Calculated properties

α-Al2O3, Ni(i) defect, electrically neutral / HSE06 / distance from Ni to Al (the 2nd nearest Al): 2.21 Å / stretching force constant between Ni and Al (the 2nd nearest Al): 6.6 eV/Å² / distance from Ni to O (the 4th nearest O): 2.23 Å / stretching force constant between Ni and O (the 4th nearest O): 2.3 eV/Å² / distance from Ni to Al (the 3rd nearest Al): 2.26 Å / stretching force constant between Ni and Al (the 3rd nearest Al): 5.1 eV/Å²